First-principles data

According to r2SCAN+SOC, holes in rhombohedral AgBiIn4S8 (No. 160) (remark: The undoped crystal's own electrons and holes change the coefficient by 10 μV/K or more up to 10¹⁸ per cm³ at 300 K, up to 10¹⁹ at 600 K and up to 10²⁰ at 900 K, and the second set's often at heavier doping and lower temperature too. Those values, of which some even have their sign reversed, hang on the gap, and on giving electrons and holes the same relaxation time. r2SCAN usually makes a gap too narrow. HSE06 gives these bands a gap of 0.66 eV) has a thermopower at 900 K for a doping level of 1e+18 cm⁻³ of -142 μV/K, a thermopower at 900 K for a doping level of 1e+19 cm⁻³ of -101 μV/K, a thermopower at 900 K for a doping level of 1e+20 cm⁻³ of 238 μV/K and a thermopower at 900 K for a doping level of 1e+21 cm⁻³ of 128 μV/K.
According to r²SCAN, BaYInO4 (P21/c) (at 300 K) has a median mean free path of heat-carrying phonons of 60 nm, a median group speed of heat-conducting phonon modes of 2.8 km s⁻¹ and a median relaxation time τ of the heat carriers of 19 ps.
At the r2SCAN+SOC level, holes in rhombohedral GaO12P3Zr2 (No. 167) (remark: The holes are so heavy that they may hop rather than move in bands, which the calculation assumes) shows a peak τ-scaled power factor σS²/τ at 300 K of 6.0 ×10¹⁰ W/(m K² s), a peak τ-scaled power factor σS²/τ at 600 K of 4.6 ×10¹⁰ W/(m K² s) and a peak τ-scaled power factor σS²/τ at 900 K of 3.8 ×10¹⁰ W/(m K² s).
According to r²SCAN, cubic GaMgRhTi (No. 216) (temperature: 300 K) has a cutoff frequency for 50% of the phonon heat transport of 88 cm⁻¹ and a cutoff frequency for 90% of the phonon heat transport of 151 cm⁻¹.
At the r²SCAN level, orthorhombic Ba5F2HfN4 (No. 38) shows a ΔHf of -1.80 eV atom⁻¹.
At the r2SCAN+rVV10 and r2SCAN level, monoclinic BiSe2 (bismuth diselenide) (No. 12) shows a centre of the most intense infrared absorption band of 61 cm⁻¹, an intensity of the strongest IR band of 553 km/mol, a total infrared intensity of 1121 km/mol and an ωLO,max of 165 cm⁻¹.
At the r2SCAN+rVV10 level, triclinic CuC2O2N2H10Cl2 (No. 2) shows a single-axis rms displacement u_rms (N, 298 K) of 0.137 Å, a single-axis rms displacement u_rms (H, 298 K) of 0.227 Å, a single-axis rms displacement u_rms (Cu, 298 K) of 0.135 Å, a single-axis rms displacement u_rms (C, 298 K) of 0.154 Å, a single-axis rms displacement u_rms (O, 298 K) of 0.148 Å and a single-axis rms displacement u_rms (Cl, 298 K) of 0.141 Å.
According to r2SCAN+SOC, hexagonal BeNaSb (No. 194) (remark: The undoped crystal's own electrons and holes change the coefficient by 10 μV/K or more up to 10¹⁸ per cm³ at 900 K, and the second set's often at heavier doping and lower temperature too. Those values hang on the gap, and on giving electrons and holes the same relaxation time. r2SCAN usually makes a gap too narrow. HSE06 gives these bands a gap of 1.28 eV) has an undoped conductivity σ divided by scattering time τ at 600 K of 0.00059 ×10¹⁸ per Ω m s and an undoped conductivity σ divided by scattering time τ at 900 K of 0.029 ×10¹⁸ per Ω m s.